Calculated properties

4H-SiC(000-1) with one H on each top C atom, after adsorbing 4.1 H per nm², removal of one surface atom as SiH4(g), 0.98 nm² cell; HSE06//r2SCAN+rVV10 (remark: not checked against measurements; a rebuilt layer, which a real surface needn't reach; an upper bound; on the hexagonally stacked one of this polytype's two terraces); ΔE_removal at the most favorable site found, with any ligands drawn from the surface: 5.61 eV
VN (space group P-6m2), Si diffusing by the vacancy mechanism, on N's site, paired with a vacancy of N, rich limits set by the pure elements or spontaneous vacancies, ignoring other compounds; RPBE on r2SCAN geometries (remark: the same calculation in r2SCAN missed its lab check; a structure wasn't relaxed in its final electronic state; an upper bound; diffusion in real samples may be far faster); E_a for diffusion, equilibrium c_v, V-rich: 3.91 eV; E_a for diffusion, equilibrium c_v, N-rich: 5.85 eV
Ni(CH2CHCH2)2/CH2CHCH2-covered δ-Ni2Si(100) (b < a < c, Ni-terminated, 2.9 CH2CHCH2/nm²), 1.05 nm² cell; rev-vdW-DF2 (remark: this method missed its lab check on clean surfaces); chemisorption or physisorption energy (negative if bound): -0.84 eV; shift in adsorption energy vs. the clean surface (positive if weaker): 2.20 eV
W at the Σ5 (001) twist grain boundary in fcc Rh, substituting for Rh, 1.38 solute atoms per nm²; LAK + Landauer transport (remark: the same calculation in r2SCAN missed its lab check on pure metals' clean boundaries; may not be converged); excess specific resistance relative to the clean boundary: 0.039 fΩ m²; specific resistance: 0.414 fΩ m²; average reflection probability R: 49.9 %; Landauer conductance per unit cross-sectional area: 1.203 ×10¹⁵ S/m²
an O vacancy in amorphous In-La oxide (In:La = 5:1), mean over sites, Fermi level at the conduction band minimum, against ½O2; HISS (remark: a learned potential made the glass; not checked against measurements); defect formation energy, q = +2: 3.87 eV
(100) silicon substrate, originally bare with buckled dimers in a p(2×2) pattern, that has taken up 13.5 × 10¹⁴ Br atoms cm⁻², recoil ejection of Si2Br5 from the surface, kick along the outward normal to the group Si2Br5 as a whole, which has 1 Si-Si bond to the surface and whose Si lies 3.48 Å below the highest atom, 1.18 nm² cell at 0 K, one trajectory after a recoil of 1.925 eV; r2SCAN molecular dynamics (remark: may be off, as the trajectory didn't conserve energy well); E_k of Si2Br5 normal to the surface (t = 59.45 fs): 1.42 eV; E_k of Si2Br5 normal to the surface (t = 138.94 fs): 0.57 eV; E_k of Si2Br5 normal to the surface (t = 365.5 fs): 0.04 eV; E_k of Si2Br5 normal to the surface (t = 683.47 fs): 0.07 eV; E_k of Si2Br5 normal to the surface (t = 961.7 fs): 0.08 eV; E_k of Si2Br5 normal to the surface (t = 1231.97 fs): 0.07 eV
Si-Si oxidation in the SiF3-SiH3 silicon cluster model by H2SO5(aq), 3 further explicit waters, etchant at 1 mol/L, its parts already together, multistep oxidation; ωB97M-V/C-PCM//B3LYP-D4 (remark: this method missed its lab check; in ωB97M-V/SMD it lies below a neighboring minimum, so is no barrier from that side); ΔG at 25 °C from the separated reactants to the first transition state (Si–O bond formation with hydrogen transfer): 65.1 kJ mol⁻¹
Al-doped ferroelectric ZrO2 (Pca21, 6.25% cation substitution, 1.56% of O sites vacant for charge compensation) with dopants filling adjacent (001) cation planes one after another, stress-free, Zr30Al2O63 cell; r2SCAN+rVV10 (remark: not checked against measurements); mean optical dielectric constant: 4.93
gas-phase protolysis SiH3N(CH3)2 + CH3C(O)OH → SiH2(N(CH3)2)(OC(CH3)(O)) + H2; transition-state theory with Eckart tunneling on CCSD(T)//ωB97X-D3(BJ) (remark: the same calculation in ωB97M-V missed its lab check on rates); log₁₀[k_∞(100 °C)/(cm³ molec⁻¹ s⁻¹)]: -26.6; log₁₀[k_∞(200 °C)/(cm³ molec⁻¹ s⁻¹)]: -24.3; log₁₀[k_∞(300 °C)/(cm³ molec⁻¹ s⁻¹)]: -22.8; log₁₀[k_∞(400 °C)/(cm³ molec⁻¹ s⁻¹)]: -21.7
amorphous HfO2 with 6.7 OH/nm², band of the O-H stretch of hydrogen-bonded OH bonded to Hf (one mode per cell) at the reacting site before the step O-H* + HfCl4 → O-HfCl3* + HCl, 1.2 nm² cell; PBEsol (remark: one small patch, and a learned potential made the glass); average length of the stretching bonds: 0.985 Å
amorphous In-Zn-O with In:Zn = 1:2, Zn atom (bonded to 4 O; to 5 O without the defect; 3.47 Å from the defect) at interstitial H (charge -1; as a hydroxyl; nearest metals Zn at 2.3 Å, Zn at 2.4 Å, In at 2.8 Å, Zn at 3.0 Å and In at 3.0 Å); r²SCAN (remark: not checked against measurements; a learned potential made the glass; it may ionize in a larger cell; metals trap two of the electrons, and in HSE06 such forms are almost never as stable as charge +1; without the cell's charged background, about 0.2 eV higher per unit of positive charge; with the core hole its sign may differ); initial-state chemical shift of the Zn 1s binding energy from its mean in the defect-free film: -0.08 eV; Zn 1s binding energy shift without final-state effects, relative to the same atom in the absence of the defect: -0.14 eV
interstitial oxygen in amorphous InGaZnO4, at a site where it rests at charge 0 as a peroxide ion, with O bonded to Ga at 1.87 Å, Zn at 2.24 Å, and O bonded to Zn at 2.02 Å, Zn at 2.17 Å, In at 2.31 Å, Fermi level at the conduction band minimum, against ½O2; r²SCAN (remark: a learned potential made the glass; not checked against measurements, and a related check on crystals missed; one site in one model; includes a lasting rearrangement of the glass); defect formation energy, q = 0: 0.90 eV
single Bi adatom at a densely packed step edge of Al(100); r2SCAN+rVV10; energy change on moving from the terrace to the foot of the step: -0.007 eV
dissociation of adsorbed HCOOH into adsorbed HCOO and H on N(CH3)2-precovered Mo(110) (4.5 N(CH3)2 per nm²), 1.12 nm² cell; harmonic transition-state theory on RPBE//rev-vdW-DF2 (remark: the layer rearranges into a higher form than its reference, and a lower one may exist; an adsorbed state may be short-lived; the barrier may be too high, as the path starts above the reactants' lowest state); log10 of the backward rate constant in site⁻¹ s⁻¹ at 300 °C and unit coverages: 4.4
the gas-phase ligand exchange NbBr5 + SiH2Cl2 → NbHBr4 + SiHBrCl2; ωB97M-V//ωB97X-D3(BJ); κ_Eckart (highest TS, 100 °C): 1; κ_Eckart (highest TS, 200 °C): 1; κ_Eckart (highest TS, 300 °C): 1; κ_Eckart (highest TS, 400 °C): 1
amorphous In-Ga-Zn oxide (In:Ga:Zn = 1:1:2), O atom (of a hydroxyl; neighbours Ga at 1.87 Å (which has 4 O), In at 2.16 Å (5 O); H at 1.006 Å; 1.01 Å from the defect) at interstitial H (charge +1; as a hydroxyl; nearest metals Ga at 2.5 Å, Zn at 2.6 Å, Ga at 2.7 Å, In at 2.7 Å and In at 2.8 Å), 1 eV broadening, energy scale calibrated to ZnO's measured peak; r2SCAN with half a core hole (remark: such values missed their lab check; a learned potential made the glass; includes a lasting rearrangement of the glass); oxygen K-edge photoabsorption onset (defined by σ reaching 0.25 Mb): 533.14 eV; centre of gravity of the oxygen K-edge X-ray absorption spectrum over 528–548 eV: 540.50 eV; O K-edge XAS peak position (1st of 3 peaks): 536.6 eV; absorption peak position E_peak at the O K edge (peak 2 of 3): 538.2 eV; energy of the 3rd of 3 peaks in the O K-edge XAS spectrum: 541.3 eV